Simulation summary

Formula, Symmetry, Case, lab value, Functional, Remark, Result
TaMoSe3Te, "P3m1, no. 156", -1.5% uniaxial deformation along [1-100], -, r2SCAN+rVV10, -, density of states within about 0.2 eV of the Fermi energy 0.550 states/eV per atom
Hf3ZrCN3, "R3m, no. 160", -0.5% uniaxial deformation along [0001], -, r2SCAN, -, density of states within about 0.2 eV of the Fermi energy 0.279 states/eV per atom
Ge4SSe2Te, "Pmm2, no. 25", -, -, PBE, -, density of states within about 0.2 eV of the Fermi energy 0.015 states/eV per atom
CoNiGeSi, "Pmc2_1, no. 26", -, -, PBEsol, -, density of states within about 0.2 eV of the Fermi energy 0.349 states/eV per atom
TaW3S2Se6, Pm, -, -, GFN1-xTB (tight binding), -, density of states within about 0.4 eV of the Fermi energy 0.273 states/eV per atom
Sc5Al3N8, P3m1, -, -, PET-MAD-S 1.6 (machine-learned potential), -, bulk modulus 167 GPa
intermetallic IrRh2, "P-3m1, no. 164", -, -, PET-MAD-S 1.6 (machine-learned potential), -, volume per atom 14 Å³ per atom
wurtzite MgO, P63mc, +3.6% shear strain between [1-100] and [0001], -, LDA, -, hole effective mass (harmonic mean over directions) 0.990 m₀
magnesium zirconium titanium oxide (Mg2ZrTiO6), "I4/m, no. 87", -, -, r2SCAN+rVV10, doubtful, hole effective mass (harmonic mean over directions) 0.861 m₀
W2V2Ge3Si5, "Pm, no. 6", -, -, SevenNet-0 (machine-learned potential), -, bulk modulus 188 GPa
molybdenum mononitride, "P6_3/mmc, no. 194", (0001) plane strained biaxially by +2%, unstrained MoN (hexagonal): density 9.18 g/cm³ (theoretical (full) density), LDA, -, length of lattice vector a 2.874 Å; lattice constant c 11.10 Å; crystal density 9.196 g/cc; average nearest-neighbor distance 2.150 Å; shortest Mo–X distance (X in the first shell) 2.136 Å; longest Mo–neighbour distance in the first coordination sphere 2.191 Å
intermetallic AuAg2Sn3, "Fmm2, no. 42", -, -, PBE+D3(BJ), -, volume per atom 22 Å³ per atom
intermetallic CaZrPd4Bi2, "R-3m, no. 166", under an applied pressure of 2 GPa, -, PBEsol, -, relative change in volume ΔV/V_0 -2.163 %
zirconia, "P4_2/nmc, no. 137", -, band gap 5.8 eV (tetragonal), GW (G₀W₀@PBE), -, calculated band gap 5.5 eV
Mg3CuZn2O6, Cm, -, -, MACE-MPA-0 (machine-learned potential), -, volume per atom 12 Å³ per atom
copper indium diselenide, "C2/m, no. 12", -, -, PBE, -, lowest zone-center optical phonon frequency (negative if imaginary) 41.05 cm⁻¹